Calculated properties

Q: What does SOGGA give for orthorhombic Be4ZrTi (space group Immm) (-0.5% biaxial strain in the (001) plane)?
A: The DOS within ~0.2 eV of E_F is 0.537 states/eV per atom, the energy relative to the unstrained structure is 0.551 meV per atom and the ⟨σ_∥⟩ (tension positive) is -1.437 GPa.

Task: estimate the HSE result for AlGeSb (space group R-3m) (on the lattice of GaGeSb).
Answer: DOS within ~0.2 eV of E_F 0.050 states/eV per atom